Calculated properties

Task: estimate the PBEsol result for L12 FePt₃ in Pm3̄m (+0.8% (001) biaxial strain) (remark: not the ground state; doubtful).
Answer: magnetocrystalline anisotropy energy E_MCA (positive favors an easy axis) -0.136 meV per atom, MCA energy density (+ easy axis, − easy plane) -1.512 MJ/m³ and orbital moment of the most magnetic element 0.076 μ_B
In the lab, FePt3 (chemically disordered, Fm-3m) shows a magnetic anisotropy constant of 0.006 MJ/m³ (film, uniaxial Ku, disordered by ion irradiation).